Computed values

crystal  symmetry  case  method  remark  separation between the arsenic atom and each of its 3 nearest zinc atoms [angstrom]  stretching force constant between arsenic and each of its 3 nearest zinc atoms [eV/Å²]  minimum arsenic–gallium separation r_min [angstrom]  As–Ga stretching force constant for the nearest Ga atom [eV/Å²]
rhombohedral ZnInGaO4  R3m, No. 160  As_O defect, ordered arrangement assumed, charge q = -1, O-site local environment: 1 × Ga, 3 × Zn  DFT-PBEsol  its small supercell probably lowers the symmetry  2.27  9.6  2.30  10.3